HSE12s run on AlNb8 (space group Fmmm), Va_Nb⁰ center (next to 1 Al and 13 Nb), 36-atom cell finished: density of states N(E) averaged over approximately EF ± 0.4 eV = 0.887 states/eV per atom
r2SCAN run on Ag2GeMgS4 (space group I-4), (100) surface, 5.6 Å film finished: surface energy σ = 0.45 J/m^2
r2SCAN run on IrNb2Si2 (space group P4/mbm) finished: density of states N(E) averaged over approximately EF ± 0.2 eV = 0.806 states/eV per atom
BLYP run on La4PPdSSe (space group P2/m) finished: calculated band gap = 0.00 eV
r2SCAN run on Al9Mn3Si (space group P63/mmc), Cr_Mn center, 1 in 6 finished: lattice parameter along the a axis = 7.467 angstrom, c-axis lattice parameter = 7.708 angstrom, average distance from the impurity site to the 12 nearest atoms = 2.590 angstrom, atomic volume change ΔΩ/Ω0 = 0.454 %
HSE06 run on Ni6ZnSn (space group P-6m2), neutral Zn-on-Ni antisite (site 2 of 2), 24-atom cell (remark: doubtful) finished: spin polarization around the Fermi energy = -18.73 %, net μ_spin per cell = 8.259 Bohr magnetons
PBEsol run on AlAs2Ga4P3 (space group R3m) (remark: without LO-TO splitting) finished: highest Γ-point phonon frequency = 422 cm^-1
r2SCAN run on scheelite-type O4ScV, (001) surface, 10.6 Å film finished: surface energy σ = 0.70 J/m^2